Compound; Symmetry; Method; Remark; Highest zone-center phonon frequency [cm⁻¹]
Zn3HgSTe3; No. 160; r2SCAN; without LO-TO splitting; 304